DFT results

Q: What does r2SCANh give for AlSc5YN7 (R3m) (-1% uniaxial strain along [1-100])?
A: The cell volume per atom is 11 Å^3/atom.